Computed values

Within HSE06 ΔSCF on r²SCAN+rVV10 geometries, a surface Al atom (bonded to F and 3 O; 1.6 Å below the adsorbate-free surface's top heavy atom) beside intact adsorbed AlCl3 on amorphous Al₂O₃ with 7.2 F atoms/nm² (coverage 0.90 per nm²) (remark: its lab check passed, but had no case like this; one small patch, and a learned potential made the glass; the surface is metastable, as it has a lower form; its calibration, in a metal, may not carry over; a bond of the surface opens) is found to have a core-level Al 2p3/2 binding energy (from the vacuum level of the adsorbate-free surface, calibrated to one measured line) of 81.03 eV.